Relaxed structures from a DFT study of Be on Si's site next to S on C's site in SiC (P63mc)

They can include metastable forms and reference structures, such as a clean host or a free molecule. Learned potentials proposed many of the starting structures, and made any amorphous part.

A periodic cell (BeC199SSi199, charge +1, net moment 1 μB), relaxed in DD-r2SCAN (15.1% exact exchange):
400
Lattice="15.3472 0 0 -7.6736 13.291 0 0 0 20.0951" pbc="T T T"
Si 3.069 0 -0.002
Si 9.209 0.002 0
Si 12.276 0 -0.001
Si 7.677 2.658 0.001
Si 10.741 2.659 0
Si 6.154 5.308 0.024
Si 9.21 5.318 0.001
Si -4.604 7.976 -0.001
Si -1.536 7.977 -0.001
Si 7.676 7.971 0
Si -6.139 10.632 -0.001
Si -3.07 10.635 0
C 4.608 2.529 1.839
C 9.21 0.001 1.885
C 12.277 -0.001 1.884
C 1.51 2.631 1.881
C 7.684 2.661 1.884
C 10.745 2.659 1.884
C 13.806 2.656 1.885
S 3.15 5.247 1.882
C -0.027 5.318 1.882
C 6.178 5.307 1.878
C 9.224 5.317 1.884
C 12.271 5.32 1.882
C -4.603 7.978 1.884
C -1.533 7.976 1.885
C 1.522 7.992 1.881
C 4.621 7.993 1.88
C 7.674 7.975 1.885
C -6.138 10.632 1.883
C -3.07 10.636 1.885
C -0.007 10.641 1.881
C 3.07 10.635 1.885
C 6.146 10.638 1.881
C -4.608 13.288 1.884
C -1.534 13.287 1.882
C 7.668 13.279 1.882
Si -0.028 1.74 2.518
Si 3.056 1.77 2.54
Si 6.168 1.775 2.531
Si 9.213 1.775 2.516
Si 12.27 1.769 2.515
Si -1.571 4.427 2.518
Si 7.681 4.442 2.511
Si 10.741 4.431 2.515
Si -3.074 7.091 2.516
Si -0.012 7.094 2.529
Si 6.15 7.058 2.521
Si 9.211 7.087 2.513
Si -4.604 9.747 2.515
Si 7.675 9.744 2.517
Si -1.539 9.751 2.517
Si 1.523 9.778 2.518
Si 4.621 9.773 2.516
Si -6.145 12.399 2.519
Si -3.069 12.407 2.518
Si 0.005 12.411 2.519
Si 3.069 12.41 2.516
Si 6.135 12.402 2.516
Si 1.336 4.315 2.598
Si 3.076 7.307 2.594
Be 4.885 4.429 2.694
C -0.005 1.767 4.406
C 3.066 1.773 4.415
C 6.143 1.772 4.41
C 9.21 1.772 4.404
C 12.276 1.771 4.404
C -1.54 4.43 4.406
C 1.515 4.421 4.428
C 4.617 4.42 4.432
C 7.68 4.431 4.405
C 10.744 4.43 4.404
C -3.07 7.089 4.404
C -0.001 7.088 4.412
C 3.068 7.103 4.425
C 6.139 7.084 4.409
C 9.209 7.088 4.403
C -4.604 9.748 4.404
C -1.536 9.748 4.405
C 1.532 9.749 4.405
C 4.606 9.748 4.404
C 7.673 9.745 4.404
C -6.14 12.404 4.406
C -3.07 12.407 4.405
C 0 12.406 4.405
C 3.069 12.405 4.404
C 6.137 12.403 4.404
Si 6.139 0.002 5.03
Si 9.209 0.002 5.028
Si 12.277 -0.001 5.028
Si 1.53 2.639 5.049
Si 4.61 2.672 5.031
Si 7.678 2.663 5.029
Si 10.742 2.659 5.028
Si 13.806 2.655 5.031
Si -0.018 5.322 5.05
Si 3.096 5.296 5.02
Si 6.135 5.302 5.031
Si 9.207 5.316 5.027
Si 12.271 5.318 5.03
Si -1.542 7.978 5.031
Si 1.522 7.984 5.048
Si 4.623 7.98 5.043
Si 7.675 7.971 5.027
Si 10.741 7.975 5.027
Si -3.072 10.634 5.028
Si -0.004 10.637 5.03
Si 3.07 10.636 5.03
Si 6.143 10.633 5.03
Si 9.208 10.63 5.028
Si -4.604 13.288 5.032
Si 7.671 13.285 5.031
C 6.139 -0.001 6.911
C 9.208 0 6.91
C 12.277 0 6.909
C 1.532 2.655 6.92
C 4.604 2.65 6.917
C 7.674 2.658 6.911
C 10.743 2.658 6.91
C 13.811 2.658 6.911
C -3.07 5.317 6.911
C -0.005 5.317 6.92
C 3.064 5.317 6.905
C 6.145 5.318 6.919
C 9.21 5.317 6.911
C -4.604 7.975 6.909
C -1.536 7.976 6.911
C 1.532 7.977 6.918
C 4.606 7.975 6.916
C 7.674 7.974 6.91
C -6.139 10.632 6.91
C -3.07 10.633 6.91
C -0.001 10.633 6.911
C 3.069 10.633 6.91
C 6.139 10.632 6.911
C -4.605 13.289 6.912
C 7.673 13.29 6.912
Si 1.534 0.881 7.545
Si 4.604 0.884 7.543
Si 7.673 0.887 7.539
Si 10.742 0.887 7.539
Si 13.811 0.885 7.54
Si -0.004 3.542 7.545
Si 3.073 3.542 7.54
Si 6.139 3.544 7.541
Si 9.208 3.545 7.539
Si 12.275 3.545 7.54
Si -1.54 6.205 7.545
Si 1.534 6.202 7.543
Si 4.607 6.198 7.539
Si 7.675 6.202 7.542
Si 10.741 6.203 7.54
Si -3.072 8.862 7.54
Si -0.004 8.863 7.544
Si 3.07 8.863 7.543
Si 6.143 8.861 7.543
Si 9.208 8.86 7.539
Si -4.605 11.517 7.54
Si -1.536 11.52 7.54
Si 1.534 11.52 7.54
Si 4.605 11.519 7.54
Si 7.674 11.517 7.54
C 1.534 0.885 9.431
C 4.604 0.884 9.431
C 7.673 0.886 9.428
C 10.743 0.886 9.428
C 13.812 0.886 9.428
C -0.001 3.544 9.43
C 3.069 3.545 9.428
C 6.139 3.543 9.429
C 9.209 3.545 9.428
C 12.277 3.545 9.428
C -1.536 6.204 9.431
C 1.534 6.203 9.429
C 4.603 6.202 9.427
C 7.675 6.204 9.431
C 10.743 6.203 9.428
C -3.07 8.861 9.428
C -0.001 8.861 9.43
C 3.069 8.861 9.429
C 6.14 8.861 9.429
C 9.209 8.861 9.428
C -4.605 11.518 9.428
C -1.535 11.519 9.428
C 1.534 11.519 9.428
C 4.604 11.519 9.428
C 7.674 11.518 9.428
Si -0.001 -0.001 10.049
Si 6.139 -0.001 10.049
Si 9.208 0 10.048
Si 12.277 0 10.048
Si 1.535 2.658 10.048
Si 4.605 2.657 10.047
Si 7.674 2.658 10.048
Si 10.742 2.658 10.048
Si 13.811 2.658 10.049
Si -0.001 5.317 10.049
Si 3.069 5.316 10.048
Si 6.14 5.316 10.047
Si 9.209 5.317 10.049
Si 12.276 5.317 10.049
Si -4.605 7.975 10.049
Si 1.534 7.975 10.049
Si 4.604 7.974 10.048
Si 7.675 7.975 10.049
Si -6.139 10.632 10.049
Si -3.07 10.633 10.049
Si -0.001 10.634 10.049
Si 3.069 10.634 10.048
Si 6.139 10.633 10.049
Si -4.604 13.289 10.05
Si -1.537 7.976 10.05
C -0.001 -0.001 11.932
C 3.069 -0.001 11.933
C 6.139 -0.001 11.932
C 9.208 0 11.932
C 12.277 0 11.932
C -1.536 2.658 11.931
C 1.534 2.658 11.932
C 4.604 2.658 11.931
C 7.675 2.658 11.931
C 10.743 2.658 11.932
C -3.07 5.317 11.932
C -0.001 5.317 11.932
C 3.069 5.317 11.931
C 6.139 5.317 11.931
C 9.209 5.317 11.932
C -4.604 7.975 11.933
C -1.536 7.976 11.933
C 1.534 7.975 11.932
C 4.604 7.975 11.931
C 7.674 7.976 11.932
C -6.139 10.633 11.932
C -3.07 10.633 11.933
C 0 10.634 11.932
C 3.069 10.634 11.931
C 6.139 10.633 11.932
Si -0.002 1.771 12.556
Si 3.069 1.771 12.556
Si 6.14 1.772 12.556
Si 9.209 1.772 12.559
Si 12.277 1.772 12.559
Si -1.537 4.43 12.557
Si 1.534 4.43 12.556
Si 4.605 4.43 12.555
Si 7.675 4.43 12.556
Si 10.743 4.43 12.559
Si -3.07 7.089 12.56
Si -0.001 7.09 12.557
Si 3.07 7.089 12.556
Si 6.14 7.089 12.556
Si 9.209 7.089 12.559
Si -4.604 9.747 12.56
Si -1.535 9.748 12.56
Si 1.534 9.749 12.557
Si 4.604 9.748 12.557
Si 7.674 9.747 12.559
Si -6.139 12.404 12.559
Si -3.069 12.405 12.559
Si 0 12.406 12.559
Si 3.069 12.406 12.559
Si 6.138 12.405 12.559
C -0.003 1.771 14.446
C 3.069 1.772 14.447
C 6.141 1.771 14.446
C 9.209 1.772 14.449
C 12.277 1.772 14.45
C -1.537 4.429 14.447
C 1.534 4.43 14.448
C 4.605 4.431 14.447
C 7.676 4.43 14.446
C 10.743 4.43 14.45
C -0.001 7.09 14.448
C 3.069 7.09 14.448
C 6.14 7.09 14.447
C 9.209 7.089 14.45
C 1.535 9.75 14.447
C 4.604 9.75 14.447
C 7.674 9.748 14.45
C -6.14 12.405 14.45
C -3.069 12.405 14.45
C 0.001 12.405 14.449
C 3.069 12.406 14.45
C 6.138 12.405 14.45
C -3.07 7.089 14.45
C -4.604 9.747 14.45
C -1.535 9.748 14.45
Si 3.069 -0.001 15.065
Si 6.14 0 15.066
Si 9.209 0.001 15.069
Si 12.277 0 15.069
Si 15.346 -0.001 15.067
Si 1.531 2.655 15.057
Si 4.608 2.656 15.057
Si 7.676 2.658 15.066
Si 10.743 2.658 15.069
Si 13.81 2.657 15.066
Si -3.071 5.317 15.068
Si -0.005 5.316 15.059
Si 3.07 5.317 15.058
Si 6.144 5.316 15.059
Si 9.21 5.317 15.068
Si -4.604 7.975 15.069
Si -1.536 7.976 15.068
Si 1.533 7.979 15.059
Si 4.606 7.979 15.059
Si 7.675 7.976 15.068
Si -6.139 10.633 15.069
Si -3.07 10.633 15.069
Si 0 10.635 15.068
Si 3.07 10.635 15.066
Si 6.139 10.634 15.068
C 1.528 2.653 16.943
C 4.61 2.654 16.942
C -0.007 5.315 16.945
C 6.148 5.315 16.942
C 1.533 7.982 16.945
C 4.606 7.982 16.944
C 3.068 0 16.952
C 6.141 0 16.952
C 9.209 0.001 16.955
C 12.277 0 16.955
C 15.346 -0.001 16.954
C 7.676 2.659 16.952
C 10.743 2.658 16.955
C 13.811 2.658 16.953
C -3.07 5.317 16.954
C 3.07 5.317 16.956
C 9.211 5.316 16.952
C -4.604 7.976 16.955
C -1.535 7.976 16.955
C 7.675 7.976 16.953
C -6.138 10.633 16.955
C -3.069 10.634 16.955
C 0 10.635 16.954
C 3.069 10.635 16.953
C 6.139 10.634 16.954
Si 3.068 3.521 17.538
Si 1.515 6.214 17.542
Si 4.628 6.214 17.545
Si 1.532 0.881 17.576
Si 4.606 0.882 17.571
Si 7.675 0.887 17.581
Si 10.743 0.887 17.582
Si 13.811 0.885 17.581
Si -0.004 3.542 17.572
Si 6.145 3.546 17.574
Si 9.21 3.546 17.582
Si 12.276 3.545 17.581
Si -1.54 6.205 17.578
Si 7.68 6.204 17.581
Si 10.743 6.204 17.581
Si -3.071 8.862 17.582
Si -0.004 8.865 17.578
Si 3.071 8.865 17.573
Si 6.144 8.864 17.578
Si 9.209 8.861 17.582
Si -4.604 11.518 17.581
Si -1.535 11.52 17.58
Si 1.535 11.521 17.581
Si 4.605 11.52 17.581
Si 7.674 11.518 17.58
C 3.065 3.522 19.436
C 1.515 6.214 19.444
C 4.626 6.214 19.442
C 1.533 0.885 19.472
C 4.604 0.881 19.465
C 7.674 0.887 19.473
C 10.743 0.887 19.474
C 13.812 0.886 19.473
C -0.003 3.543 19.469
C 6.143 3.546 19.465
C 9.209 3.546 19.473
C 12.277 3.545 19.473
C -1.535 6.204 19.473
C 7.676 6.203 19.467
C 10.744 6.205 19.471
C -3.068 8.863 19.474
C 0 8.863 19.473
C 3.07 8.863 19.469
C 6.14 8.861 19.472
C 9.209 8.862 19.473
C -4.604 11.521 19.474
C -1.535 11.521 19.472
C 1.535 11.52 19.474
C 4.605 11.519 19.473
C 7.674 11.518 19.471
Si 3.074 5.317 19.807
Si 6.142 0.002 20.092
Si 1.521 2.65 20.081
Si 4.619 2.661 20.073
Si 13.804 2.655 20.092
Si -0.013 5.31 20.082
Si 12.273 5.317 20.092
Si 1.536 7.989 20.081
Si 4.606 7.986 20.083
Si -0.001 10.639 20.091
Si 3.07 10.64 20.092
Si 6.141 10.635 20.091
Si 7.67 13.286 20.091

A periodic cell (BeC199SSi199), relaxed in DD-r2SCAN (15.1% exact exchange):
400
Lattice="15.3472 0 0 -7.6736 13.291 0 0 0 20.0951" pbc="T T T"
Si 9.209 0 -0.002
Si 12.276 0 -0.002
Si 10.742 2.659 -0.001
Si -3.071 5.317 0
Si -0.002 5.318 -0.002
Si 6.139 5.318 -0.002
Si 9.208 5.317 0
Si -4.605 7.974 0
Si -1.535 7.974 -0.001
Si 1.534 7.975 0
Si 4.604 7.975 0
Si 7.673 7.974 -0.001
Si 0 10.632 -0.002
Si 3.069 10.633 -0.001
Si 6.138 10.632 -0.002
C 6.145 0.001 1.874
C 9.209 0 1.883
C 12.276 0.001 1.883
C 15.34 0.002 1.874
C -1.537 2.659 1.882
C 1.529 2.663 1.874
C 4.609 2.663 1.874
C 7.674 2.659 1.882
C 10.742 2.659 1.884
C -3.07 5.317 1.884
C -0.002 5.317 1.883
C 3.069 5.317 1.883
C 6.139 5.317 1.883
C 9.208 5.317 1.884
C -4.605 7.975 1.883
C -1.535 7.973 1.882
C 1.534 7.975 1.883
C 4.603 7.975 1.883
C 7.673 7.973 1.882
C -3.068 10.625 1.874
C 0 10.632 1.882
C 3.069 10.632 1.883
C 6.138 10.632 1.882
C 9.206 10.625 1.874
C -4.605 13.29 1.886
Si -0.004 1.773 2.504
Si 3.069 1.792 2.476
Si 6.142 1.773 2.504
Si 9.209 1.772 2.511
Si 12.276 1.772 2.511
Si -1.537 4.432 2.512
Si 1.532 4.435 2.508
Si 4.605 4.435 2.508
Si 7.675 4.432 2.512
Si 10.742 4.432 2.513
Si -3.07 7.09 2.514
Si -0.001 7.09 2.512
Si 3.069 7.09 2.512
Si 6.139 7.09 2.512
Si 9.208 7.09 2.514
Si -4.605 9.745 2.517
Si -1.533 9.743 2.514
Si 1.534 9.747 2.513
Si 4.604 9.747 2.513
Si 7.671 9.743 2.514
Si -6.159 12.39 2.482
Si -3.05 12.39 2.482
Si 0.004 12.402 2.51
Si 3.069 12.404 2.511
Si 6.134 12.402 2.51
C -0.003 1.773 4.398
C 3.069 1.794 4.374
C 6.141 1.773 4.398
C 9.209 1.772 4.402
C 12.276 1.772 4.402
C -1.536 4.431 4.402
C 1.534 4.431 4.401
C 4.604 4.431 4.402
C 7.674 4.431 4.402
C 10.743 4.431 4.403
C -3.069 7.089 4.402
C 0.001 7.088 4.4
C 3.069 7.088 4.403
C 6.137 7.088 4.4
C 9.207 7.089 4.402
C -4.605 9.746 4.402
C -1.535 9.746 4.397
C 1.534 9.747 4.402
C 4.603 9.747 4.402
C 7.672 9.746 4.397
C -6.159 12.392 4.374
C -3.05 12.392 4.374
C 0.001 12.404 4.401
C 3.069 12.403 4.4
C 6.137 12.404 4.401
Si -4.605 13.286 4.756
Si 6.148 0.003 5.016
Si 15.338 0.003 5.016
Si 1.522 2.664 5.013
Si 4.616 2.664 5.013
Si 7.679 2.662 5.023
Si 10.743 2.66 5.024
Si 13.806 2.662 5.023
Si -3.071 5.32 5.025
Si -0.004 5.321 5.022
Si 3.069 5.318 5.024
Si 6.141 5.321 5.022
Si 9.209 5.32 5.026
Si -4.605 7.977 5.031
Si -1.535 7.976 5.027
Si 1.534 7.976 5.024
Si 4.604 7.975 5.024
Si 7.673 7.976 5.027
Si -0.004 10.628 5.028
Si 3.069 10.631 5.025
Si 6.142 10.628 5.029
Si 1.537 13.289 5.022
Si 4.601 13.289 5.022
Si -3.074 10.614 5.065
Si 9.212 10.614 5.065
C 1.522 2.681 6.907
C 4.616 2.681 6.907
C 7.678 2.66 6.909
C 10.743 2.658 6.908
C 13.808 2.66 6.909
C -3.071 5.317 6.909
C -0.002 5.324 6.906
C 3.069 5.315 6.909
C 6.14 5.324 6.906
C 9.208 5.317 6.909
C -1.529 7.963 6.908
C 1.536 7.975 6.908
C 4.602 7.975 6.908
C 7.667 7.963 6.908
C 10.742 7.973 6.909
C -3.049 10.607 6.909
C 0.004 10.636 6.91
C 3.069 10.632 6.908
C 6.134 10.636 6.911
C 9.187 10.607 6.909
S -4.605 13.191 6.917
C -1.505 13.289 6.905
C 1.545 13.288 6.906
C 4.593 13.288 6.906
C 7.643 13.289 6.905
Si 7.705 0.884 7.539
Si 10.743 0.886 7.538
Si 13.78 0.884 7.539
Si 9.213 3.55 7.538
Si 12.272 3.55 7.538
Si -0.02 3.572 7.54
Si 6.158 3.572 7.54
Si -1.538 6.208 7.537
Si 1.533 6.208 7.538
Si 4.605 6.208 7.538
Si 7.676 6.208 7.537
Si 10.743 6.211 7.537
Si -3.064 8.876 7.529
Si -0.004 8.861 7.535
Si 3.069 8.861 7.536
Si 6.142 8.861 7.535
Si 9.202 8.876 7.529
Si -1.563 11.489 7.541
Si 1.534 11.513 7.538
Si 4.604 11.513 7.538
Si 7.701 11.489 7.541
Si 1.345 0.988 7.615
Si 4.793 0.988 7.615
Si 3.069 3.555 7.551
Be -4.605 11.208 7.648
C 1.519 0.897 9.45
C 4.619 0.897 9.45
C 7.678 0.886 9.428
C 10.742 0.887 9.428
C 13.807 0.886 9.428
C -0.002 3.549 9.429
C 3.069 3.545 9.435
C 6.14 3.549 9.429
C 9.209 3.546 9.428
C 12.276 3.546 9.428
C -1.536 6.203 9.428
C 1.534 6.203 9.428
C 4.604 6.203 9.428
C 7.673 6.203 9.428
C 10.742 6.203 9.427
C -3.068 8.86 9.427
C -0.001 8.861 9.427
C 3.069 8.861 9.427
C 6.138 8.861 9.427
C 9.206 8.86 9.427
C -1.536 11.519 9.433
C 1.535 11.519 9.428
C 4.603 11.519 9.428
C 7.674 11.519 9.433
C -4.605 11.505 9.458
Si 10.742 2.659 10.049
Si -3.072 5.32 10.048
Si 9.209 5.32 10.048
Si -4.605 7.981 10.042
Si -1.541 7.98 10.047
Si 1.532 7.978 10.048
Si 4.605 7.978 10.048
Si 7.679 7.98 10.047
Si -6.117 10.641 10.043
Si -3.093 10.641 10.043
Si -0.005 10.633 10.048
Si 3.069 10.633 10.048
Si 6.143 10.633 10.048
Si -4.605 13.247 10.038
Si 1.531 2.671 10.069
Si 4.607 2.671 10.069
Si 7.677 2.66 10.051
Si 13.808 2.66 10.051
Si -0.004 5.323 10.051
Si 3.069 5.324 10.052
Si 6.142 5.323 10.052
Si -1.521 13.277 10.063
Si 1.538 13.288 10.051
Si 4.6 13.288 10.051
Si 7.658 13.277 10.063
C 3.069 0.007 11.93
C 6.141 0 11.94
C 9.208 0 11.934
C 12.277 0 11.934
C 15.344 0 11.94
C -1.536 2.659 11.933
C 1.533 2.663 11.942
C 4.604 2.663 11.942
C 7.673 2.659 11.933
C 10.742 2.659 11.933
C -3.07 5.317 11.932
C -0.001 5.318 11.934
C 3.069 5.318 11.935
C 6.138 5.318 11.934
C 9.208 5.317 11.933
C -4.605 7.976 11.931
C -1.534 7.975 11.933
C 1.534 7.975 11.933
C 4.603 7.975 11.933
C 7.672 7.975 11.933
C -3.063 10.629 11.941
C 0.001 10.632 11.934
C 3.069 10.633 11.933
C 6.137 10.632 11.934
C 9.201 10.629 11.941
Si -0.003 1.772 12.565
Si 3.069 1.77 12.564
Si 6.141 1.772 12.565
Si 9.209 1.772 12.561
Si 12.276 1.772 12.561
Si -1.537 4.433 12.561
Si 1.533 4.435 12.566
Si 4.604 4.435 12.566
Si 7.674 4.433 12.561
Si 10.742 4.432 12.56
Si -3.071 7.092 12.559
Si -0.002 7.092 12.561
Si 3.069 7.092 12.561
Si 6.14 7.092 12.561
Si 9.209 7.092 12.559
Si -4.605 9.749 12.559
Si -1.537 9.747 12.563
Si 1.534 9.747 12.561
Si 4.604 9.748 12.561
Si 7.674 9.747 12.563
Si -6.137 12.4 12.559
Si -3.072 12.4 12.559
Si 0.001 12.402 12.564
Si 3.069 12.404 12.562
Si 6.136 12.402 12.564
C -0.001 1.773 14.453
C 3.069 1.774 14.453
C 6.139 1.773 14.453
C 9.208 1.773 14.451
C 12.277 1.772 14.451
C -1.535 4.431 14.451
C 1.534 4.432 14.454
C 4.604 4.432 14.454
C 7.673 4.431 14.451
C 10.742 4.431 14.451
C -3.07 7.089 14.451
C 0 7.089 14.451
C 3.069 7.09 14.452
C 6.138 7.089 14.451
C 9.207 7.089 14.451
C -4.605 9.746 14.452
C -1.533 9.746 14.454
C 1.535 9.747 14.451
C 4.603 9.747 14.451
C 7.671 9.746 14.454
C -6.139 12.406 14.451
C -3.07 12.406 14.452
C 0 12.405 14.453
C 3.069 12.405 14.451
C 6.137 12.405 14.453
Si 0 -0.001 15.071
Si 3.069 0 15.07
Si 6.138 -0.001 15.071
Si 9.208 0 15.071
Si 12.277 0 15.071
Si -1.536 2.659 15.071
Si 1.534 2.659 15.072
Si 4.604 2.659 15.072
Si 7.674 2.659 15.071
Si 10.743 2.659 15.071
Si -3.07 5.318 15.071
Si -0.001 5.318 15.072
Si 3.069 5.319 15.073
Si 6.139 5.318 15.072
Si 9.208 5.318 15.071
Si -4.605 7.975 15.07
Si -1.535 7.975 15.071
Si 1.534 7.975 15.071
Si 4.604 7.975 15.071
Si 7.673 7.975 15.071
Si -6.14 10.632 15.069
Si -3.07 10.632 15.069
Si 0 10.632 15.072
Si 3.069 10.632 15.071
Si 6.138 10.632 15.072
C -0.001 0 16.955
C 3.069 0 16.955
C 6.139 0 16.955
C 9.208 0 16.955
C 12.276 0 16.955
C -1.536 2.659 16.955
C 1.534 2.659 16.956
C 4.604 2.659 16.956
C 7.674 2.659 16.955
C 10.742 2.659 16.955
C -3.07 5.317 16.955
C -0.001 5.317 16.956
C 3.069 5.318 16.956
C 6.139 5.317 16.956
C 9.208 5.317 16.955
C -4.605 7.974 16.954
C -1.535 7.974 16.956
C 1.534 7.975 16.956
C 4.604 7.975 16.956
C 7.673 7.974 16.956
C -6.14 10.633 16.955
C -3.07 10.633 16.955
C 0 10.633 16.956
C 3.069 10.633 16.956
C 6.137 10.633 16.956
Si 1.534 0.886 17.581
Si 4.604 0.886 17.581
Si 7.674 0.887 17.581
Si 10.742 0.887 17.583
Si 13.811 0.887 17.581
Si -0.002 3.546 17.581
Si 3.069 3.546 17.581
Si 6.14 3.546 17.581
Si 9.208 3.545 17.583
Si 12.276 3.545 17.583
Si -1.536 6.203 17.584
Si 1.534 6.203 17.584
Si 4.604 6.203 17.584
Si 7.674 6.203 17.584
Si 10.742 6.203 17.583
Si -3.07 8.86 17.581
Si -0.001 8.861 17.584
Si 3.069 8.861 17.584
Si 6.139 8.861 17.584
Si 9.208 8.86 17.581
Si -4.605 11.518 17.581
Si -1.535 11.518 17.581
Si 1.534 11.519 17.584
Si 4.603 11.519 17.584
Si 7.673 11.518 17.581
C 1.534 0.886 19.472
C 4.604 0.886 19.472
C 7.675 0.887 19.471
C 10.742 0.887 19.474
C 13.81 0.888 19.471
C -0.003 3.546 19.471
C 3.069 3.545 19.471
C 6.141 3.546 19.471
C 9.209 3.545 19.473
C 12.276 3.545 19.473
C -1.536 6.202 19.474
C 1.534 6.203 19.474
C 4.604 6.203 19.474
C 7.673 6.202 19.473
C 10.742 6.202 19.474
C -3.07 8.858 19.471
C -0.001 8.86 19.474
C 3.069 8.861 19.474
C 6.138 8.86 19.474
C 9.208 8.858 19.471
C -4.605 11.518 19.472
C -1.535 11.518 19.471
C 1.535 11.519 19.474
C 4.603 11.519 19.474
C 7.672 11.518 19.471
Si 6.142 0 20.086
Si 15.343 0 20.086
Si 1.531 2.661 20.085
Si 4.607 2.661 20.085
Si 7.675 2.659 20.092
Si 13.81 2.659 20.092
Si 3.069 5.318 20.093
Si -3.069 10.628 20.088
Si 9.207 10.628 20.088
Si -4.605 13.29 20.087
